DFT results

[scalar-relativistic LDA] an isolated pair of neutral Al and Bi atoms, lowest electronic state found, head-on collision, by centre-of-mass energy (remark: not checked against measurements): classical turning point at 300 eV = 0.827 Å, classical turning point at 1000 eV = 0.582 Å, classical turning point at 3000 eV = 0.4037 Å
[r²SCAN-D4//ωB97X-D3(BJ)] gaseous PtBr, name: platinum monobromide (remark: not checked against measurements; includes a large, rough spin-orbit shift): vertical ionization potential = 9.09 eV, EA_vert = 2.35 eV, adiabatic electron affinity (AEA) = 2.35 eV